Compound; System; Method; Remark; Local p-channel spin population (PAW-sphere projection) [electrons]
A-lanthanum(III) oxide; substitutional Zn impurity at the La site, charge 0, spin 1/2, about Cs symmetry, nucleus: O with 5 La at 2.70 to 2.80 Å and 3 O at 2.97 to 3.11 Å, with the most spin; HSE06; a lower, rearranged state exists; 0.694